Computed values

Compound	Space group	Theory	Result
SrRh2Sn2	I4/mmm	r²SCAN	principal component of the electric field gradient at the strontium site -4.31 ×10²¹ V/m²; EFG asymmetry parameter η at the Sr site 0.00; Sr NQCC (absolute value) 31.8 MHz; Sr NQR frequency ν_NQR (highest line) 5.30 MHz; principal component of the electric field gradient at the rhodium site -1.68 ×10²¹ V/m²; EFG asymmetry parameter η at the Rh site 0.00
orthorhombic Ir2RhV	Ama2	r²SCAN	principal component of the electric field gradient at the vanadium site 1.78 ×10²¹ V/m²; EFG asymmetry parameter η at the V site 0.99; V NQCC (absolute value) 2.23 MHz; V NQR frequency ν_NQR (highest line) 0.428 MHz; principal component of the electric field gradient at the rhodium site 2.46 ×10²¹ V/m²; EFG asymmetry parameter η at the Rh site 0.84